Simulation summary

* Pb7Si3C4 in R3m: GAM volume 24.1 A^3/atom
* monoclinic O5 Sc2 Sr2 in C2/m: SCAN (remark: doubtful: it includes the strain energy of another functional's geometry) E$_f$ -3.48 eV per atom
* hexagonal Mo1 P1 in P$\bar{6}$m2, +1.5% biaxial strain in the (0001) plane: MS2 density of states within about 0.2 eV of the Fermi energy 0.427 states/eV per atom, average v$_F$ 5.739 10⁵ m/s, strain energy E$_s$ 7.548 meV atom⁻¹, average in-plane stress (tensile positive) 5.447 GPa
* tetragonal Ca1 Cs2 I4 in I4/mmm: DD-r2SCANH calculated VBM–CBM gap 6.27 eV
* rhombohedral Bi2 Pd1 Pt2 in R$\bar{3}$m, +2% biaxial strain in the (0001) plane: r2SCAN (remark: without LO-TO splitting) highest Γ-point phonon frequency 165 cm^-1
* monoclinic Hf1 Se1 Te1 in C2/m, at 6 GPa: HSE06+D3(BJ) calculated VBM–CBM gap 0.00 eV
* hexagonal Ca2 I6 Sr1 in P$\bar{6}$2m: Hartree-Fock (remark: doubtful: it relaxed to a cell whose proportions differ from the given one's by over 8%) volume 43.7 A^3/atom
* monoclinic Ce3 S1 Se2 Te3 Tl3 in Cm: r2SCAN (remark: doubtful: the cell isn't fully relaxed) E$_f$ -1.46 eV per atom
* wurtzite CdTe in P63mc, +3% biaxial strain in the (11-20) plane: LDA strain energy E$_s$ 12.67 meV atom⁻¹, average in-plane stress (tensile positive) 2.080 GPa
* tetragonal Be1 Ca3 N2 O1 in P4/mmm: SevenNet-0 (machine-learned potential) lowest zone-centre optic mode frequency (negative when imaginary) 116.4 cm^-1
* orthorhombic Mo3 Nb2 Pt1 Ta2 in Pmmm: MACE-MPA-0 (machine-learned potential) aggregate shear-wave velocity V$_S$ 2.555 km s⁻¹, Debye temperature from elastic constants 333.2 K
* cubic Al1 O6 Sr2 Zr1 in Fm$\bar{3}$m: PBEsol K$_0$ 162 GPa